Q: What does r2SCAN+rVV10 give for C9H12Br2CuN4O3 [P-1]?
A: The closest O–H contact distance is 0.98 Å, the closest N–H contact distance is 1.02 Å, the closest C–H contact distance is 1.08 Å, the closest C–O contact distance is 1.26 Å, the closest C–N contact distance is 1.29 Å and the C–C nearest-neighbor distance is 1.37 Å.

Q: What does r²SCAN give for CeMgRuRh [Pmmm]?
A: The closest Ce–Ru contact distance is 2.78 Å and the closest Mg–Rh contact distance is 2.78 Å.

Task: estimate the r²SCAN result for Ti4VAl3 [Pmma].
Answer: closest Ti–Al contact distance 2.80 Å, Ti–Ti nearest-neighbor distance 2.81 Å, closest Ti–V contact distance 2.82 Å and Al–Al nearest-neighbor distance 2.83 Å

Q: What does r²SCAN give for RhSbO4 [Cmmm]?
A: The closest Sb–O contact distance is 1.96 Å and the closest Rh–O contact distance is 2.02 Å.

Q: What does r²SCAN give for YScAu4 [P4/mmm]?
A: The Au–Au nearest-neighbor distance is 2.81 Å, the closest Sc–Au contact distance is 2.90 Å and the closest Y–Au contact distance is 3.00 Å.

Q: What does r²SCAN give for SrIrIn2Ga2 [Pmma]?
A: The closest Ir–Ga contact distance is 2.39 Å, the closest Ir–In contact distance is 2.83 Å and the closest Sr–Ga contact distance is 3.19 Å.

Task: estimate the r²SCAN result for Ti3TaRh2 [P4/mmm].
Answer: closest Ti–Rh contact distance 2.66 Å and closest Ti–Ta contact distance 2.80 Å

Q: What does r²SCAN give for Y2Pt3CuGa4 [P-4m2]?
A: The closest Pt–Ga contact distance is 2.45 Å, the closest Cu–Ga contact distance is 2.48 Å and the closest Y–Pt contact distance is 3.14 Å.

Q: What does r²SCAN give for Fe6Ni2Pt [C2/m]?
A: The closest Fe–Ni contact distance is 2.44 Å, the Fe–Fe nearest-neighbor distance is 2.48 Å and the closest Fe–Pt contact distance is 2.55 Å.

Task: estimate the r2SCAN+rVV10 result for PbZnCl4 [I4_1/amd].
Answer: closest Zn–Cl contact distance 2.25 Å and closest Pb–Cl contact distance 2.93 Å

Task: estimate the r²SCAN result for ScRu2Ga2 [P4/mbm].
Answer: closest Ru–Ga contact distance 2.53 Å and closest Sc–Ga contact distance 2.78 Å

Q: What does r2SCAN+rVV10 give for Sr3Pd4Sb4 [Pmmm]?
A: The closest Pd–Sb contact distance is 2.57 Å, the closest Sr–Sb contact distance is 3.39 Å and the closest Sr–Pd contact distance is 3.41 Å.

Q: What does r2SCAN+rVV10 give for Tl2SrPuCl8 [P2/m]?
A: The closest Pu–Cl contact distance is 2.71 Å, the closest Sr–Cl contact distance is 2.96 Å and the closest Tl–Cl contact distance is 3.08 Å.

Task: estimate the r²SCAN result for ThAgAsO [P4/nmm].
Answer: closest Th–O contact distance 2.42 Å and closest Ag–As contact distance 2.74 Å

Task: estimate the r2SCAN+rVV10 result for RbSnS3 [P-1].
Answer: S–S nearest-neighbor distance 2.10 Å, closest Sn–S contact distance 2.41 Å and closest Rb–S contact distance 3.35 Å

Q: What does r²SCAN give for NiRhPdGa [F-43m]?
A: The closest Ni–Pd contact distance is 2.58 Å, the closest Ni–Rh contact distance is 2.58 Å and the closest Rh–Ga contact distance is 2.58 Å.

Q: What does r²SCAN give for Ta3Zn3C [Fd-3m]?
A: The closest Ta–C contact distance is 2.16 Å and the Zn–Zn nearest-neighbor distance is 2.52 Å.

Q: What does r²SCAN give for ScHfRh4Si2 [Amm2]?
A: The closest Rh–Si contact distance is 2.42 Å, the closest Hf–Rh contact distance is 2.79 Å and the closest Sc–Rh contact distance is 2.79 Å.

Task: estimate the r²SCAN result for NbRh4Pt2 [P1].
Answer: closest Nb–Rh contact distance 2.63 Å, Rh–Rh nearest-neighbor distance 2.69 Å, closest Rh–Pt contact distance 2.70 Å and Pt–Pt nearest-neighbor distance 2.72 Å

Q: What does r²SCAN give for La2MnTaN5 [Cmc2_1]?
A: The closest Mn–N contact distance is 1.77 Å, the closest Ta–N contact distance is 1.90 Å and the closest La–N contact distance is 2.52 Å.

Q: What does r²SCAN give for VZnAl2 [P4/mmm]?
A: The closest V–Al contact distance is 2.71 Å and the closest Zn–Al contact distance is 2.71 Å.

Task: estimate the r2SCAN+rVV10 result for K2BiScSe4 [P2/m].
Answer: closest Sc–Se contact distance 2.75 Å, closest Bi–Se contact distance 2.92 Å and closest K–Se contact distance 3.20 Å

Q: What does r²SCAN give for BaAu11Al [C2/m]?
A: The closest Au–Al contact distance is 2.56 Å, the Au–Au nearest-neighbor distance is 2.75 Å and the closest Ba–Au contact distance is 3.39 Å.

Task: estimate the r2SCAN+rVV10 result for C22H36F8I2N2O2 [P-1].
Answer: closest C–H contact distance 1.09 Å, closest O–N contact distance 1.28 Å, closest C–F contact distance 1.35 Å, closest C–N contact distance 1.50 Å and closest C–I contact distance 2.18 Å

Task: estimate the r2SCAN+U result for LTO Nd2NiO4.
Answer: closest Ni–O contact distance 1.96 Å and closest Nd–O contact distance 2.30 Å

Task: estimate the r2SCAN+U result for Na14Fe2O9 [P-1].
Answer: closest Fe–O contact distance 2.04 Å and closest Na–O contact distance 2.30 Å

Q: What does r²SCAN give for DyFe6Ge6 [Cmcm]?
A: The closest Fe–Ge contact distance is 2.48 Å, the Ge–Ge nearest-neighbor distance is 2.51 Å and the closest Dy–Ge contact distance is 2.83 Å.

Task: estimate the r²SCAN result for CeOs2 [Fd-3m].
Answer: Os–Os nearest-neighbor distance 2.68 Å and closest Ce–Os contact distance 3.15 Å

Q: What does r²SCAN give for Hf2RhAu [P4/mmm]?
A: The closest Hf–Rh contact distance is 2.81 Å and the closest Hf–Au contact distance is 2.95 Å.

Task: estimate the r²SCAN result for Ca3Pd2Cu7 [R-3m].
Answer: Cu–Cu nearest-neighbor distance 2.56 Å, closest Pd–Cu contact distance 2.59 Å, closest Ca–Cu contact distance 2.95 Å and closest Ca–Pd contact distance 2.97 Å

Task: estimate the r²SCAN result for Rb2PtUO6 [Fm-3m].
Answer: closest Pt–O contact distance 2.03 Å, closest U–O contact distance 2.09 Å and closest Rb–O contact distance 2.91 Å

Task: estimate the r²SCAN result for Sr2Rh12Sn7 [P-6].
Answer: closest Rh–Sn contact distance 2.54 Å, closest Sr–Rh contact distance 3.35 Å and closest Sr–Sn contact distance 3.38 Å